DFT results

Formula & Symmetry & Case & Theory & Remark & Result \\
\hline
ZrTa₃AlSn & Amm2 & superlattice with 2/2 periodicity & PBEsol & - & density of states within about 0.4 eV of the Fermi level 0.652 states/eV per atom \\
BaAuSi & P6̄m2 & - & r²SCAN+D3(BJ) & - & density of states within about 0.4 eV of the Fermi level 0.655 states/eV per atom \\
WB2 & R-3m & - & PBEsol & - & density of states within about 0.4 eV of the Fermi level 0.166 states/eV per atom \\
TaNbZn₄Tl₂ & P4/mmm & superlattice with 1/1 periodicity & HSE06 & - & density of states within about 0.4 eV of the Fermi level 0.202 states/eV per atom \\
LaAgPb & P63mc & - & HSE06 & - & density of states within about 0.4 eV of the Fermi level 0.169 states/eV per atom \\
NdGa₂Sb & P4/mmm & - & r2SCAN & - & density of states within about 0.4 eV of the Fermi level 1.008 states/eV per atom; spin polarisation near the Fermi level 57.52 %; largest spin moment on one atom 2.834 μB \\
Ca4Cu3Ag3Ga2 & R-3m & 1 + 1 superlattice & r2SCAN & - & density of states within about 0.4 eV of the Fermi level 0.471 states/eV per atom \\
Nb₃S & Pm3̄n & - & r²SCAN+SOC & - & density of states within about 0.4 eV of the Fermi level 0.509 states/eV per atom \\
Hf₂CoPd & Amm2 & - & LDA & - & density of states within about 0.4 eV of the Fermi level 0.734 states/eV per atom \\
TaNi & Pmma & - & PBEsol & - & density of states within about 0.4 eV of the Fermi level 0.961 states/eV per atom; highest zone-centre vibration of the computed cell 226.7 cm⁻¹ \\
A15 Nb₃Te & - & - & HSE06 & - & density of states within about 0.4 eV of the Fermi level 0.406 states/eV per atom \\
HfRh₂P₂ & P3̄m1 & - & vdW-DF & - & density of states within about 0.4 eV of the Fermi level 0.503 states/eV per atom \\
HfVNi₂Ge₂ & Pmm2 & superlattice with 2/2 periodicity & r2SCAN & - & density of states within about 0.4 eV of the Fermi level 0.702 states/eV per atom; spin polarisation near the Fermi level 26.19 %; largest spin moment on one atom 1.833 μB \\
CuAgAlFeS₄ & P2 & superlattice with 2/2 periodicity & LDA & not the ground state & density of states within about 0.4 eV of the Fermi level 0.504 states/eV per atom; spin polarisation near the Fermi level -12.16 %; largest spin moment on one atom 3.087 μB \\
Co₂NiPtCu₆ & Pm & - & PBEsol & - & density of states within about 0.4 eV of the Fermi level 0.752 states/eV per atom; spin polarisation near the Fermi level -39.73 %; largest spin moment on one atom 1.613 μB \\
Ca₂Co₂SnSi & P4mm & superlattice with 1/1 periodicity & PBEsol+SOC & - & density of states within about 0.4 eV of the Fermi level 0.789 states/eV per atom \\
EuZnSi & P6₃/mmc & - & mBEEF & - & density of states within about 0.4 eV of the Fermi level 1.925 states/eV per atom; spin polarisation near the Fermi level 96.90 %; largest spin moment on one atom 6.664 μB \\
Cu₃Sn & I4/mmm & - & PBEsol+SOC & - & density of states within about 0.4 eV of the Fermi level 0.259 states/eV per atom \\
Ca₂Ag₃Ga & R3̄m & - & r²SCAN+SOC & - & density of states within about 0.4 eV of the Fermi level 0.474 states/eV per atom \\
CaAu₃Ga & I4mm & - & AM05 & - & density of states within about 0.4 eV of the Fermi level 0.381 states/eV per atom \\
Ru₃Co₂Ni & P3m1 & - & PBEsol & - & density of states within about 0.4 eV of the Fermi level 1.019 states/eV per atom; spin polarisation near the Fermi level -26.63 %; largest spin moment on one atom 1.756 μB \\
LaZnSi & I4₁md & - & r2SCAN & - & density of states within about 0.4 eV of the Fermi level 0.580 states/eV per atom \\
ordered InSe₀.₅S₀.₅ & P4/nmm & superlattice with 4/4 periodicity & HSE06 & doubtful: the k-mesh, or the interpolation on it, may be too coarse & density of states within about 0.4 eV of the Fermi level 0.353 states/eV per atom \\
NbCo2Ga & Fm-3m & - & r²SCAN+SOC & - & density of states within about 0.4 eV of the Fermi level 0.248 states/eV per atom; largest spin moment on one atom 1.142 μB; largest orbital moment on one atom, in size 0.031 μB \\
HfGe2 & Cmcm & - & MS2 & - & density of states within about 0.4 eV of the Fermi level 0.300 states/eV per atom \\
Ti₂Co₂SiGe & P2₁/m & superlattice with 2/2 periodicity & optPBE-vdW & - & density of states within about 0.4 eV of the Fermi level 0.770 states/eV per atom \\
Ca2Ni3CuSiGe & P3m1 & 2 + 2 superlattice & HSE06 & - & density of states within about 0.4 eV of the Fermi level 0.389 states/eV per atom \\
WNbSe₄ & P6̄m2 & - & LDA & - & density of states within about 0.4 eV of the Fermi level 0.421 states/eV per atom \\
orthorhombic copper germanium selenide & - & - & HLE17 & - & density of states within about 0.4 eV of the Fermi level 0.166 states/eV per atom \\
Sc₂AsS & R3̄m & - & HSE12s & - & density of states within about 0.4 eV of the Fermi level 0.307 states/eV per atom \\
Co₈N & Fm3̄m & - & PBEsol & - & density of states within about 0.4 eV of the Fermi level 1.081 states/eV per atom; spin polarisation near the Fermi level -49.88 %; largest spin moment on one atom 1.911 μB \\
Nb₂PB & P6₃/mmc & - & PBEsol & - & density of states within about 0.4 eV of the Fermi level 0.278 states/eV per atom \\